* antipolar o-ZrO2 (Pbca) with 12.5% Nd cation substitution compensated by 3.12% vacancies on the O sublattice, zero external stress, random alloy modelled by one Zr28Nd4O62 SQS: r²SCAN+rVV10 average QTAIM atomic charge of Nd 2.21 e, average QTAIM atomic charge of Zr 2.68 e, average QTAIM atomic charge of O -1.35 e
* tetragonal (P42/nmc) HfO2 with Nd on 6.25% of the cation sites and compensating vacancies on 1.56% of the O sites, clamped to the polar phase's (001) plane at -2% biaxial strain, in its own lowest orientation, one quasi-random Hf30Nd2O63 cell: r²SCAN+rVV10 (remark: the tetragonal cell is distorted, and is tetragonal only on average) average QTAIM atomic charge of Nd 2.22 e, average QTAIM atomic charge of Hf 2.73 e, average QTAIM atomic charge of O -1.37 e